r²SCAN run on IrGa (C2/m), neutral Ir vacancy finished: total magnetic moment change ΔM upon vacancy formation = 0.00 μ_B